Calculated properties

* indium zinc oxide (amorphous, 5 In per 1 Zn), O atom (bonded to 4 In; 3.76 Å from the defect) at interstitial H (charge +1; as a hydroxyl; nearest metals Zn at 2.5 Å, In at 2.6 Å, In at 2.7 Å, In at 2.9 Å and In at 3.1 Å): r²SCAN (remark: not checked against measurements; a learned potential made the glass; without the cell's charged background, about 0.2 eV higher per unit of positive charge; with the core hole its sign may differ) initial-state O 1s binding-energy shift (relative to its element's mean in the defect-free film) 0.27 eV, initial-state O 1s binding-energy shift (relative to the same atom without the defect) -0.05 eV
* free-standing slab model of the anatase (I41/amd) TiO₂ (101) surface containing 6 cation layers, dopants in the second cation layer: 1 Sr for Ti and 1 O vacancy in a bare 2×1 cell of 39 Å²: one-shot HSE06 on r2SCAN+rVV10 orbitals and geometries (remark: not checked against measurements; the k-mesh can miss a band edge) ionisation energy (face near the dopants) 8.68 eV, ionisation energy (far face) 8.40 eV
* β-Ga2O3 (C2/m), Mg on Ga's site next to Si on Ga's site, charge +1, spin 1/2, on the Ga site with 4 O at a mean 1.84 Å and the Ga site with 6 O at a mean 2.00 Å, about C1 symmetry, nucleus: Ga with 6 O at 1.94 to 2.09 Å, 2.09 Å from the atom with the most spin: r2SCAN on HSE06 geometries (remark: the isotropic part lacks core polarization; in a test radical the isotropic part was over 25% off the all-electron value) isotropic ⁶⁹Ga hyperfine coupling a -45.1 MHz, axial ⁶⁹Ga hyperfine coupling b (A∥ = a + 2b) -0.65 MHz
* amorphous In-Ga-Zn oxide (In:Ga:Zn = 2:1:2), O atom (neighbours Zn at 1.96 Å (which has 4 O), Zn at 1.97 Å (5 O), In at 2.14 Å (5 O), In at 2.15 Å (6 O)), defect-free, quenched sample 7, 1 eV broadening, energy scale calibrated to ZnO's measured peak: LAK with a full core hole on r2SCAN geometries (remark: not checked against measurements; a learned potential made the glass) peak cross-section of the O K-edge absorption (1st of 4 peaks) 0.68 Mb, peak cross-section of the O K-edge absorption (2nd of 4 peaks) 1.04 Mb, peak cross-section of the O K-edge absorption (3rd of 4 peaks) 0.82 Mb, peak cross-section of the O K-edge absorption (4th of 4 peaks) 0.42 Mb
* the reaction CH3NH2* → CH3NH* + H* on Al-terminated D023-ZrAl3(110): r2SCAN+rVV10//rev-vdW-DF2 (remark: not checked against measurements) reaction energy (each species adsorbed separately) -0.81 eV
* Ge(OH)₃-GeH₃ + H2O + H₃O⁺ in water, Ge-Ge bond cleavage by acid hydrolysis (cluster model of germanium), associative attack at 1 molar etchant, with 3 more water molecules included explicitly: LC-ωPBE-D3(BJ)/SMD//B3LYP-D4 (remark: this method missed its lab check; the change with temperature is unreliable; probably too high, as the hydronium must stay beside the bond; ωB97M-V's barriers for Ge and SiGe are far above those from measured etch rates) log10 of the Eyring rate per bond in s⁻¹ (80 °C, 1 mol/L of etchant) -22.0, log10 of the Eyring rate per bond in s⁻¹ (160 °C, 1 mol/L of etchant) -17.7
* O diffusion along the coincidence interface of Ru(0001) with Ti-terminated TiN(111), matched at 16:13 surface cells, rotated by 13.9°, TiN strained by 0.3% and 0.3%: GGA-PBEsol (remark: the same calculation in r2SCAN missed its lab check; an idealized interface) segregation energy from its most stable site in bulk Ru (negative if bound) -3.73 eV
* gas-phase ligand exchange Ti(CH3)2CpCl + Al(CH3)3 → Ti(CH3)3Cp + Al(CH3)2Cl: ωB97M-V//ωB97X-D3(BJ) (remark: not checked against measurements; the saddle lies below the separated products) activation enthalpy at 298 K (from separated reactants, singlet path) -32.4 kJ/mol
* gaseous AlCl3(SMe2), name: trichloro(dimethyl sulfide)aluminium: G0W0@ωB97X-D3(BJ)//ωB97X-D3(BJ) (remark: not checked against measurements) binding energy of occupied level 8 (counted from the highest, with levels of like energy grouped) 14.3 eV, binding energy of occupied level 9 (counted from the highest, with levels of like energy grouped) 15.0 eV, binding energy of occupied level 10 (counted from the highest, with levels of like energy grouped) 15.7 eV, binding energy of occupied level 11 (counted from the highest, with levels of like energy grouped) 16.1 eV, binding energy of occupied level 12 (counted from the highest, with levels of like energy grouped) 16.6 eV, binding energy of occupied level 13 (counted from the highest, with levels of like energy grouped) 16.9 eV
* amorphous InGaZnO4 with 6.9 OH per nm², band of the bend of OH bonded to Ga and In (the lower in wavenumber of 2 such; one mode per cell) at the reacting site after the step O-H* + HfCl4 → O-HfCl3* + HCl, 1.2 nm² cell: GGA-PBEsol (remark: not checked against measurements; one small patch, and a learned potential made the glass; the product may have lower forms; rough, from few k-points) infrared intensity (per cell, summed over both in-plane directions) 100 km/mol
* gas-phase protolysis TiCpCl3 + HI → TiCl3I + CpH: transition-state theory with Eckart tunneling on r2SCAN-D4//ωB97X-D3(BJ) (remark: the same calculation in ωB97M-V missed its lab check on rates) log10 of the rate constant in cm³ molecule⁻¹ s⁻¹ (100 °C, high-pressure limit) -33.5, log10 of the rate constant in cm³ molecule⁻¹ s⁻¹ (200 °C, high-pressure limit) -29.5, log10 of the rate constant in cm³ molecule⁻¹ s⁻¹ (300 °C, high-pressure limit) -26.9, log10 of the rate constant in cm³ molecule⁻¹ s⁻¹ (400 °C, high-pressure limit) -25.1
* amorphous oxide with a metal composition of In:Ga:Zn = 2:1:1, O atom (bonded to 3 In and 1 Ga; 3.88 Å from the defect) at interstitial H (charge +1; as a hydroxyl; nearest metals In at 2.5 Å, In at 2.5 Å, Ga at 2.5 Å, Ga at 2.5 Å and In at 2.9 Å): LAK on r2SCAN geometries (remark: such values missed their lab check; a learned potential made the glass) quadrupole coupling C_Q of ¹⁷O 1.44 MHz
* 4H-SiC (P6₃mc), F_C–Sc_Si complex, 4H polytype, -1 charge state, C1 symmetry: r²SCAN bond length F-Si (at the defect) 1.608 Å, net spin moment 1 μB
* shorted FeCAP made of (001)-oriented Pca21 Hf₀.₅Zr₀.₅O₂ and (111)-oriented, titanium-terminated TiN electrodes, 8 cation planes thick, ordered alloy, rock-salt TiN strained to the film, abrupt single-domain model, polarization relative to cubic fluorite, Mo in place of the metal of the electrode's first plane at the top interface, polarized away from the top interface: r2SCAN+rVV10 (remark: the same calculation in HSE06 missed its lab check; the film became distorted at an interface) electron barrier (interface that the polarization points away from) 1.37 eV, electron barrier (interface that the polarization points toward) 0.39 eV, hole barrier (interface that the polarization points away from) 3.20 eV, hole barrier (interface that the polarization points toward) 4.17 eV
* clean Ag(111), ordered monolayer of the phosphonic acid C12H24F3O3P (R-PO(OH)2 → RPO3H* + ½ H2, R = 12,12,12-trifluorododecyl), 3.47 molecules per square nanometre, with 1 in the computational cell: rev-vdW-DF2 (remark: this kind of calculation missed its lab check; such changes were mostly too negative) change in work function on coating 0.66 eV
* zinc–oxygen bond breaking in Zn(OH)(H₂O)₂–OZn(OH)(H₂O)₂ on reaction with HCl in water (cluster model of an oxide of indium, gallium, zinc or tin, for example IGZO or ITO), with 3 extra waters treated explicitly, 1 mol L⁻¹ preassembled etchant, metal first coordinates the incoming group: ωB97M-V/SMD//B3LYP-D4 (remark: this method missed its lab check; the metal has fewer neighbors than in many solids, so may react far more easily than its film; the metal may hold too few waters; ωB97M-V's barriers on metals are below measured ones; forms with a further bridge, which can be much lower, were left out) Gibbs energy barrier at 25 °C (largest rise from the reactants or any minimum reached first) 42.2 kJ/mol, log10 of the Eyring rate per bond in s⁻¹ (25 °C, 1 mol/L of preassociated etchant) 5.4
* metathesis reaction RuOF₄ + Zn(C₂H₅)₂ → RuO(C₂H₅)F₃ + Zn(C₂H₅)F in the gas phase: ωB97M-V//ωB97X-D3(BJ) (remark: not checked against measurements) reaction enthalpy at 298 K -183.7 kJ/mol, Gibbs energy of reaction at 100 °C and 1 bar -184.0 kJ/mol, Gibbs energy of reaction at 200 °C and 1 bar -184.6 kJ/mol, Gibbs energy of reaction at 300 °C and 1 bar -185.3 kJ/mol, Gibbs energy of reaction at 400 °C and 1 bar -186.0 kJ/mol
* a free-standing (111) film of 6 cation layers cut from polar orthorhombic (Pca21) ZrO2, polar axis c, 1×2 cell, with 2 × (OH⁻ added on the positive face and H⁺ added on the negative face), doped with 1 Si for Zr per 92 Å² cell, dopants in the outermost cation layer at the polarization's positive face: r2SCAN+rVV10 (remark: this method missed its lab check; includes a lasting rearrangement of the host) segregation energy from the film's middle (negative if favorable) -1.649 eV per Si
* α-Al₂O₃, Ga_Al–V_O complex, charge -1, spin 1/2, about C1 symmetry, nucleus: Ga with 3 O at 1.99 to 2.21 Å, part of the defect and with the most spin: PBEsol on HSE06 geometries (remark: the isotropic part lacks core polarization) isotropic ⁶⁹Ga hyperfine coupling a 790 MHz, axial ⁶⁹Ga hyperfine coupling b (A∥ = a + 2b) 108 MHz
* glassy In₂O₃, In atom (bonded to 6 O; 3.77 Å from the defect) at interstitial H (charge +1; as a hydroxyl; nearest metals In at 2.5 Å, In at 2.6 Å, In at 2.7 Å, In at 2.8 Å and In at 3.0 Å): HSE06 on r2SCAN geometries (remark: such values missed their lab check, which had only other elements; a learned potential made the glass) quadrupole coupling C_Q of ¹¹⁵In 145 MHz
* dissociation of adsorbed CHCHCHCH into adsorbed CHCHCCH and H on the Hf/N-terminated HfN(100) surface: optB88-vdW//rev-vdW-DF2 (remark: not checked against measurements) reaction energy (each species adsorbed separately) 0.45 eV
* β-Ga2O3 (C2/m) with Se on 1.11% of the O sites (6.3×10²⁰ cm⁻³), periodic array of neutral dopants, site beside 3 Ga (1 of them tetrahedral), at the undoped r2SCAN lattice, no spin-orbit coupling: LAK on r2SCAN geometries (remark: not checked against measurements) shift on doping of the lowest level into which the valence band edge splits -0.040 eV, spectral weight of the lowest level into which the valence band edge splits 72 %, shift on doping of the second-lowest level into which the valence band edge splits 0.136 eV, spectral weight of the second-lowest level into which the valence band edge splits 8 %, shift on doping of the third-lowest level into which the valence band edge splits 0.682 eV, spectral weight of the third-lowest level into which the valence band edge splits 7 %
* monoclinic HfO₂(-111) hydroxylated to 2.3 bridged and 2.3 terminal OH groups/nm², surface O atom (bonded to H and Hf, and to Mo of the adsorbate; accepting an H bond from O; 0.1 Å above the adsorbate-free surface's top heavy atom) beside intact adsorbed Mo(NtBu)2(NMe2)2, surface concentration Γ = 0.57 nm⁻²: PBEsol ΔSCF on r2SCAN+rVV10 geometries (remark: its lab check passed, but had no case like this) core-level O 1s binding energy (from the vacuum level of the adsorbate-free surface, calibrated to one measured line) 536.39 eV, core-level O 1s binding-energy shift (relative to the substrate's own line) 1.04 eV
* anatase TiO₂ (I4₁/amd), point defect Cr_Ti, N↑ − N↓ equivalent to 2 μB at q = +2 and 1 μB at q = +1: HSE06 + one-dimensional multiphonon theory (remark: the same atoms are lower as another defect; the spin is unsure; the host also self-traps holes; from an extrapolated curve; such values missed their lab check badly, and real capture can be far faster) direct multiphonon capture cross-section at 300 K (hole capture at charge +1) 3.8e-16 cm², direct multiphonon capture cross-section at 150 K (hole capture at charge +1) 2.1e-16 cm², direct multiphonon capture cross-section at 450 K (hole capture at charge +1) 5.1e-16 cm², direct multiphonon capture coefficient at 300 K (hole capture at charge +1) 3.6e-09 cm³/s, activation energy of the capture cross-section near 300 K (hole capture at charge +1) 0.02 eV
* single cobalt adatom at the B-type step edge, with its triangular microfacet, on titanium (0001): transition-state theory on RPBE with PBEsol's prefactor (remark: the same calculation in r2SCAN+rVV10 missed its lab check on barriers) rate per path of hopping on the terrace (25 °C) 3.7e+09 s⁻¹, rate per path of hopping on the terrace (100 °C) 1.4e+10 s⁻¹, rate per path of hopping on the terrace (250 °C) 6.7e+10 s⁻¹
* monoclinic ZrO₂ (P2₁/c), Ge_Zr–Ge_Zr complex, charge 0, atom: O with 1 Ge at 1.88 Å and 2 Zr at 2.20 to 2.22 Å, 1.9 Å from the defect: PBEsol ΔSCF on r2SCAN geometries (remark: such values missed their lab check) core-level O 1s binding-energy shift (relative to the same site in the perfect crystal) -0.09 eV, core-level O 1s binding-energy shift (relative to the mean over O's sites in the perfect crystal) 0.13 eV
* ZrSi2 (Cmcm), free-standing 1.83 nm thick (001) film, 10 atomic layers, 300 K, current along [100]: RPBE on rescaled r2SCAN geometries (remark: not checked against measurements) ballistic conductance per width 5.57 G₀/nm, ballistic conductance per cross-sectional area 0.234 ×10¹⁵ S/m², ratio to the bulk's ballistic conductance per area 0.686, ratio to the bulk's conductivity (at the same constant relaxation time) 0.434
* reaction Ir(EtCp)(cod)* → Ir(cyclo[C(CHCH3)CHCHCHCH])(cod)* + H* on Ir(211) precovered with 7.7 NH per nm², 1.82 nm² cell, cod: 1,5-cyclooctadiene: harmonic transition-state theory on optB88-vdW//rev-vdW-DF2 (remark: the same calculation in rev-vdW-DF2 missed its lab check on clean surfaces' barriers; may be too fast, as any rise to the separated fragments isn't counted) log10 of the reaction probability per collision from the gas (300 °C, if the layer doesn't block it) -5.8
* α-cristobalite SiO2(101) with 4.9 single silanols per nm², Ta atom (in a molecule with no bond to the surface; bonded to 5 N) of intact adsorbed Ta(NMe2)5, coverage 0.61 per nm²: HSE06 ΔSCF on r2SCAN+rVV10 geometries (remark: not checked against measurements; at best metastable, as a reacted form is lower; less sure for a transition metal in a compound) core-level Ta 4f7/2 binding-energy shift (relative to Ta bonded to 5 N in gaseous Ta(NMe2)5) 0.05 eV
* HfO₂ film on the Si(001) substrate, O atom (bonded to 3 Hf at 2.02 to 2.07 Å; 3.2 Å from the defect's centre; 3.6 Å into the amorphous HfO2 from the interface) at a Si dangling bond (backed by two Si and one O) with added NH2 (charge 0; 0.4 Å into the amorphous HfO2 from the interface) in a stack: HSE06 ΔSCF (remark: atoms' shifts narrowly missed their lab check; one small model of the interface) core-level O 1s binding-energy shift (relative to the same atom without the defect) -0.11 eV
* single bismuth adatom at an A-type step, with its square microfacet, on Pd(111): transition-state theory on r2SCAN+rVV10 with PBEsol's prefactor (remark: this method missed its lab check on barriers; the slab's magnetism may be an artefact) rate per path of descending the step by a hop (25 °C) 0.020 s⁻¹, rate per path of descending the step by a hop (100 °C) 12 s⁻¹, rate per path of descending the step by a hop (250 °C) 18000 s⁻¹, rate per path of descending the step by a hop (400 °C) 1e+06 s⁻¹
* wurtzite AlN (P6₃mc), point defect Ta_Al, charge 0, spin 1, about C3v symmetry, nucleus: Al with 4 N at 1.87 to 1.91 Å, 3.31 Å from the atom with the most spin, mean of 3 alike: r2SCAN on HSE06 geometries (remark: the isotropic part lacks core polarization) isotropic ²⁷Al hyperfine coupling a 8.00 MHz, axial ²⁷Al hyperfine coupling b (A∥ = a + 2b) 0.58 MHz